Computed values

We ran vdW-DF-C09 on a 2D slab of WSSe (+4% uniaxial strain along the shortest lattice vector, other dimensions fixed) and found that its directionally averaged hole effective mass (harmonic mean) is 2.025 m₀, its elastic strain energy is 18.57 meV atom⁻¹ and its 2D uniaxial stress σ (positive in tension) is 4.732 N/m. When orthorhombic strontium zirconium trioxide (Pnma, No. 62) (uniaxial [010] strain of +1.5%) is calculated with rev-vdW-DF2 (remark: doubtful), the directionally averaged hole effective mass (harmonic mean) is 7.162 m₀. When GaAlPSb (R3m) is calculated with PBE+D2, the directionally averaged hole effective mass (harmonic mean) is 0.151 m₀. When SrAl2TiO6 (R32, No. 155) is calculated with PBEsol, the directionally averaged hole effective mass (harmonic mean) is 1.333 m₀. When GeZrO4 (R-3m) (on the lattice of HfZrO4) is calculated with rSCAN, the directionally averaged hole effective mass (harmonic mean) is 1.461 m₀. We ran PBE on ordered Ti0.5Zr0.5O2 (P4/nbm, No. 125) (remark: doubtful) and found that its directionally averaged hole effective mass (harmonic mean) is 2.901 m₀. When PbSnS2 (R3m, No. 160) is calculated with AM05, the directionally averaged hole effective mass (harmonic mean) is 0.371 m₀. When Sc2InGaO6 (Cm, No. 8) is calculated with PBEsol (remark: doubtful), the directionally averaged hole effective mass (harmonic mean) is 1.393 m₀. We ran PBEsol on Ba2SrTi3O9 (Amm2, No. 38) ((001)-plane biaxial strain: -1.5%) (remark: doubtful) and found that its directionally averaged hole effective mass (harmonic mean) is 1.262 m₀. When cubic lanthanum aluminium oxide (Pm-3m, No. 221) ((111)-plane biaxial strain: +4.5%) is calculated with PBE+D3(BJ) (remark: doubtful), the directionally averaged hole effective mass (harmonic mean) is 0.965 m₀. We ran r2SCAN on NaLaScNbO6 (C2/m) (+1% uniaxial strain along [100]) (remark: doubtful) and found that its directionally averaged hole effective mass (harmonic mean) is 2.761 m₀. When rock-salt magnesium selenide (Fm-3m, No. 225) is calculated with LDA, the directionally averaged hole effective mass (harmonic mean) is 0.332 m₀. When InPS2Te2 (C2, No. 5) ((001)-plane biaxial strain: -3%) is calculated with PBE+D3(BJ) (remark: doubtful), the directionally averaged hole effective mass (harmonic mean) is 0.305 m₀. When PbHg4S5 (Imm2) (-1% biaxial strain in the (100) plane) is calculated with LDA, the directionally averaged hole effective mass (harmonic mean) is 2.749 m₀. When MgScSe2I (I-4m2, No. 119) is calculated with PBEsol+SOC, the directionally averaged hole effective mass (harmonic mean) is 1.148 m₀. When ordered AlP0.625As0.375 (Pm, No. 6) is calculated with PBE, the directionally averaged hole effective mass (harmonic mean) is 0.356 m₀. When Y3CF5 (P-62m, No. 189) (at 6 GPa) is calculated with PBEsol (remark: doubtful), the directionally averaged hole effective mass (harmonic mean) is 0.559 m₀. When Y2Sc2GaN5 (R3m) is calculated with PBEsol, the directionally averaged hole effective mass (harmonic mean) is 0.571 m₀. When PbHgSSe (P3m1) is calculated with LDA, the directionally averaged hole effective mass (harmonic mean) is 0.662 m₀. We ran GFN1-xTB (tight binding) on 21R-SiC (R3m) (+1.5% uniaxial strain along [1-100], other dimensions held) and found that its directionally averaged hole effective mass (harmonic mean) is 0.857 m₀. As measured, unstrained SiC (alpha, wurtzite, P63mc) has a hole mass of 1 m_e (300 K). We ran GFN1-xTB (tight binding) on ordered Ge0.2Si0.8C (R3m, No. 160) and found that its directionally averaged hole effective mass (harmonic mean) is 0.914 m₀. We ran PBEsol on Pb2AlTaO6 (Fm-3m, No. 225) and found that its directionally averaged hole effective mass (harmonic mean) is 0.430 m₀, its G_Hill is 97.97 GPa, its Young's modulus (Voigt–Reuss–Hill average) is 250.5 GPa, its C11 is 297.9 GPa and its C12 is 133.9 GPa. When AgAlPt3O8 (R3m) is calculated with PBEsol (remark: doubtful), the directionally averaged hole effective mass (harmonic mean) is 7.418 m₀. When B3 aluminum monophosphide is calculated with PBE, the directionally averaged hole effective mass (harmonic mean) is 0.344 m₀. When ordered InSe0.25S0.75 (Pm, No. 6) (under +1.2% shear between [001] and [010]) is calculated with WC, the directionally averaged hole effective mass (harmonic mean) is 0.304 m₀. When YGa2N3 (Immm, No. 71) is calculated with PBE (remark: doubtful), the directionally averaged hole effective mass (harmonic mean) is 0.299 m₀. When GeSi2N4 (P21/m, No. 11) ((001)-plane biaxial strain: +1.6%) is calculated with GFN1-xTB (tight binding), the directionally averaged hole effective mass (harmonic mean) is 2.028 m₀, the elastic strain energy is 5.540 meV atom⁻¹ and the average of the two in-plane principal stresses (tension taken as positive) is 4.666 GPa. When BaPbZr2O6 (P4/mmm, No. 123) (uniaxial [001] strain of -1.6%) is calculated with PBEsol (remark: doubtful), the directionally averaged hole effective mass (harmonic mean) is 1.513 m₀. We ran PBEsol on HfGeO4 (hafnium germanate) (Cmmm, No. 65) and found that its directionally averaged hole effective mass (harmonic mean) is 1.730 m₀. We ran LDA on V2O5 (divanadium pentoxide) (Pmmn, No. 59) (uniaxial [100] strain of +1%) and found that its directionally averaged hole effective mass (harmonic mean) is 1.768 m₀, its elastic strain energy is 0.798 meV atom⁻¹ and its uniaxial stress (tension positive) is 2.194 GPa. We ran r2SCAN on AgFeC2O6 (R-3) (remark: not the ground state; doubtful) and found that its directionally averaged hole effective mass (harmonic mean) is 1.194 m₀. When LuGaAl2O6 (R3, No. 146) is calculated with PBE, the directionally averaged hole effective mass (harmonic mean) is 1.796 m₀, the G_Hill is 85.23 GPa, the Young's modulus (Voigt–Reuss–Hill average) is 221.2 GPa, the C11 is 338.6 GPa and the C12 is 161.3 GPa.